Compound; Symmetry; System; Functional; Remark; Surface energy [J/m2]
TiRh2Cu; P4/mmm; (100) surface; r²SCAN+rVV10; -; 2.64
Ti2NbSn; Cmcm; (110) surface; DFT-r2SCAN; -; 1.61
BiScO4; P2/c; (11-1) surface; r²SCAN+rVV10; -; 1.38
barium iron oxide (Ba₄Fe₄O₁₁); P1, triclinic; (001) face; DFT-r2SCAN; may be polar; 0.84
Zr8C2O; C2/m; (111) surface; r²SCAN+rVV10; -; 2.08
1T-PdSe2; P-3m1; (0001) surface; DFT-r2SCAN; -; 0.11
intermetallic LaMg₅Zn₂; Immm, orthorhombic; (010) face; DFT-r2SCAN; -; 0.93
Mn₃TeO₆; R3̄, rhombohedral; (112̄3) face; DFT-r2SCAN; may be polar; 0.67
zinc beryllium sulfide (ZnBe₂S₃); Cmc2₁, orthorhombic; (100) face; DFT-r2SCAN; -; 0.56
intermetallic Hf₂Pt₃; I4/mmm, tetragonal; (116) face; r²SCAN+rVV10; -; 2.26
intermetallic AcAu₄Zn₆; P6̄m2, hexagonal; (112̄2) face; DFT-r2SCAN; -; 1.05
MoGa₁₅Ge₄Sb₈Te₄; P1, triclinic; (011) face; r²SCAN+rVV10; may be polar; 0.74